Calculated properties

elemental silicon in Fd-3m, no. 227, under [111] uniaxial compressive stress; RPBE; σ_true (compression positive) at compressive strain ε = 12%: 20.2 GPa; σ_true (compression positive) at compressive strain ε = 14%: 22.5 GPa; σ_true (compression positive) at compressive strain ε = 16%: 24.4 GPa; σ_true (compression positive) at compressive strain ε = 18%: 25.0 GPa; σ_true (compression positive) at compressive strain ε = 20%: 24.5 GPa